Computed values

[r²SCAN] LaZnSbO (P4/nmm), at 300 K: cubic forces at classical thermal displacements percent of harmonic = 19, four phonon percent of heat carrying phonons scattering = 13, tunnelling percent of conductivity = 3
[r²SCAN] Al₂SrP₂ (P6₃/mmc), temp. 300 K: cubic forces at classical thermal displacements percent of harmonic = 17, four phonon percent of heat carrying phonons scattering = 5, tunnelling percent of conductivity = 1
[r²SCAN] ScYLa₂S₆ (P2₁/c), temp. 600 K: cubic forces at classical thermal displacements percent of harmonic = 26, four phonon percent of heat carrying phonons scattering = 23, tunnelling percent of conductivity = 34
[r²SCAN] HfSc₂MnS₆ (R3), temp. 300 K: cubic forces at classical thermal displacements percent of harmonic = 19, four phonon percent of heat carrying phonons scattering = 6, tunnelling percent of conductivity = 11
[r2SCAN+U] MoScMgO₄ (Imma), temp. 600 K: cubic forces at classical thermal displacements percent of harmonic = 23, four phonon percent of heat carrying phonons scattering = 7, tunnelling percent of conductivity = 4
[r2SCAN+rVV10] CdSc2Se4 (Fd-3m), at 300 K: cubic forces at classical thermal displacements percent of harmonic = 20, four phonon percent of heat carrying phonons scattering = 11, tunnelling percent of conductivity = 5
[r2SCAN+rVV10] In₄HgAs₄Se (R3m), temp. 600 K: cubic forces at classical thermal displacements percent of harmonic = 28, four phonon percent of heat carrying phonons scattering = 42, tunnelling percent of conductivity = 11
[r²SCAN] GdGaO3 (Pnma), at 300 K: cubic forces at classical thermal displacements percent of harmonic = 14, four phonon percent of heat carrying phonons scattering = 5, tunnelling percent of conductivity = 7
[r²SCAN] ordered inverse spinel SnZn₂O₄ (P4₁22), temp. 300 K: cubic forces at classical thermal displacements percent of harmonic = 16, four phonon percent of heat carrying phonons scattering = 7, tunnelling percent of conductivity = 5
[r2SCAN+rVV10] Nb₂CoS₆ (P1̄), temp. 300 K: cubic forces at classical thermal displacements percent of harmonic = 15, four phonon percent of heat carrying phonons scattering = 7, tunnelling percent of conductivity = 3
[r²SCAN] CrSmS₃ (Pnma), temp. 300 K: cubic forces at classical thermal displacements percent of harmonic = 15, four phonon percent of heat carrying phonons scattering = 5, tunnelling percent of conductivity = 5
[r²SCAN] ZnMgS₂ (P4̄m2), temp. 600 K: cubic forces at classical thermal displacements percent of harmonic = 28, four phonon percent of heat carrying phonons scattering = 18, tunnelling percent of conductivity = 2
[r²SCAN] BaSb2O6 (P-31m), at 600 K: cubic forces at classical thermal displacements percent of harmonic = 18, four phonon percent of heat carrying phonons scattering = 12, tunnelling percent of conductivity = 7
[r2SCAN+rVV10] BaInAlTe4 (P4/nbm), at 300 K: cubic forces at classical thermal displacements percent of harmonic = 20, four phonon percent of heat carrying phonons scattering = 8, tunnelling percent of conductivity = 4
[r2SCAN+U] TiMn₃O₈ (P6₃mc), temp. 600 K: cubic forces at classical thermal displacements percent of harmonic = 18, four phonon percent of heat carrying phonons scattering = 4, tunnelling percent of conductivity = 6
[r²SCAN] Y₂Te₄O₁₁ (C2/c), temp. 600 K: cubic forces at classical thermal displacements percent of harmonic = 22, four phonon percent of heat carrying phonons scattering = 16, tunnelling percent of conductivity = 40